* NbSi2 [P6222], interstitial Al: PBEsol on r2SCAN geometries (remark: not checked against measurements; it pushes an atom of Si off its site) E_sol(Al) vs. bulk Al 3.52 eV